* hydroxylated monoclinic HfO2(-111), with 2.3 terminal OH and 2.3 bridging OH per nm², surface O atom (bonded to Hf, and to Si of the adsorbate; 0.1 Å above the adsorbate-free surface's top heavy atom) beside reacted SiMeCl3 (split into CH3Cl2Si (on Hf and O) and Cl (on Hf)), coverage 0.76 per nm²: r²SCAN+rVV10 (remark: other products may be lower) O–Hf bond length 2.05 Å, d(O–Si_ads) 1.58 Å